DFT results

TASK gives an O vacancy with added Cl near the interface of nitrided SiO2 on the polar faces of 4H-SiC (0.9 Å from interface 1 on the nitrided amorphous SiO<sub>2</sub> side, Si face (0001) of 4H-SiC) (remark: one site in one model; shallow levels aren't counted) a thermodynamically stable charge state with E<sub>F</sub> at the 4H-SiC valence band maximum of 1 e and an equilibrium defect charge with E<sub>F</sub> aligned to the bottom of the conduction band of 4H-SiC of 0.00 e.